Simulation summary

Al10 Nb3 Ti3 in Cmmm, orthorhombic
functional: DFT-HSE06
density of electronic states g(E) within roughly 0.4 eV on either side of the Fermi level: 0.363 states/eV per atom

Cu4 Pd8 Y1 in C2/m, monoclinic
functional: r2SCAN-L
density of electronic states g(E) within roughly 0.4 eV on either side of the Fermi level: 0.801 states/eV per atom

YAgIn5 in P4/mmm
functional: DFT-PBEsol
density of electronic states g(E) within roughly 0.4 eV on either side of the Fermi level: 0.421 states/eV per atom

Ca1 Se8 Y6 in Fm-3m, cubic, substitutional S on the Se site (5-fold site), x_S = 6.25%
functional: r2SCAN+SOC
remark: doubtful
density of electronic states g(E) within roughly 0.4 eV on either side of the Fermi level: 0.325 states/eV per atom

N2 Zr3 in R-3c, rhombohedral, neutral B in an interstitial position, 30-site supercell
functional: DFT-PBEsol
density of electronic states g(E) within roughly 0.4 eV on either side of the Fermi level: 0.428 states/eV per atom

ordered Sr0.125Ca0.875 in Fm-3m, cubic, substitutional K on the Sr site, 1 out of 4
functional: DFT-r2SCAN
density of electronic states g(E) within roughly 0.4 eV on either side of the Fermi level: 1.098 states/eV per atom

C1 Rh1 Ta2 in R-3m, rhombohedral, substitutional Nb on the Ta site, 1 out of 14
functional: mBEEF
density of electronic states g(E) within roughly 0.4 eV on either side of the Fermi level: 0.538 states/eV per atom

Bi1 In1 Mg14 in P-6m2, hexagonal, neutral interstitial In, 48-site supercell
functional: DFT-PBEsol
density of electronic states g(E) within roughly 0.4 eV on either side of the Fermi level: 0.433 states/eV per atom

ordered In3Se3.75S0.25 in R3m, rhombohedral
functional: r2SCAN+rVV10
density of electronic states g(E) within roughly 0.4 eV on either side of the Fermi level: 0.169 states/eV per atom

Si3 Ti1 W1 Zr3 in P-6c2, hexagonal, substitutional Nb on the Ti site, 1 out of 4
functional: DFT-PBEsol
density of electronic states g(E) within roughly 0.4 eV on either side of the Fermi level: 0.596 states/eV per atom

Cl2 F4 Rb2 W1 in C2/m, monoclinic
functional: DFT-PBEsol
density of electronic states g(E) within roughly 0.4 eV on either side of the Fermi level: 0.754 states/eV per atom

Au1 Pt1 Sc1 in I4mm, tetragonal
functional: LDA+SOC
density of electronic states g(E) within roughly 0.4 eV on either side of the Fermi level: 0.499 states/eV per atom